First-principles data

With r2SCAN, we obtain for S substituting for Co at the coincidence interface of B20 CoSi(001) with bcc Ta(110) (one solute atom per 1.15 nm², matched at 6:15 surface cells, rotated by 1°, Ta strained by 2.7% and -3.2%) (remark: not checked against measurements; an idealized interface, with no sites tried inside the Ta; r2SCAN probably overstates its magnetism; a lower, rearranged form isn't counted; the host has moments that may be an artifact; the interface was relaxed in a higher electronic state; a lower, rearranged form on a fracture surface isn't counted; the conductor would break within itself first) a free-surface segregation energy from a substitutional site in bulk CoSi, solute on the Ta fracture surface (negative if bound) of -7.85 eV.